DFT results

Crystal  System  Theory  Remark  Reaction energy at infinite separation of the adsorbed species [eV]
the reaction SiH4* → SiH3* + H* on Mo(110) precovered with 4.5 N(CH3)2 per nm²  1.12 nm² cell  optB88-vdW//rev-vdW-DF2  not checked against measurements; the layer rearranges into a higher form than its reference, and a lower one may exist; an adsorbed state may be short-lived; it may split as it lands  -1.20
reaction Sc(acac)* → Sc* + acac* on Sc/Si-terminated ScSi(010) (axes c < a < b)  acac: acetylacetonate  r2SCAN+rVV10//rev-vdW-DF2  this method puts whole depositions too far uphill; the program warned about an electronic state  2.45
cleavage of a bond to I in SiIN(C(CH₃)(NCH₃))(CH₃)* forming SiN(C(CH₃)(NCH₃))(CH₃)* and I* on CoSi(100) terminated by a mixed Co/Si layer  -  r2SCAN+rVV10//rev-vdW-DF2  not checked against measurements; an adsorbate has partly split; close to its periodic image, so may depend on the cell's size; the slab's lower magnetic state isn't used  0.22
elementary step BF(ads) + H(ads) → HF(ads) + B(ads) on Ir(211)  -  rev-vdW-DF2  not checked against measurements  1.80